Task: estimate the MS-B86bl result for VHfS₄ [I-4, tetragonal] (alternating spin-up and spin-down (001) planes).
Answer: magnetic moment 0.0 Bohr magnetons per atom